We ran HSE on Co2Ir2Sb4TeSe3 in P1 and found that its mean distance from Co to its 6 nearest neighbours is 2.516 Å. We ran r²SCAN on Ni2Co2ScMg in Imm2 and found that its mean distance from Co to its 6 nearest neighbours is 2.406 Å. We ran GGA-PBEsol on Ir3Co5Nb4 in P2/m and found that its mean distance from Co to its 6 nearest neighbours is 2.409 Å and its mean distance from Ir to its 6 nearest neighbours is 2.474 Å.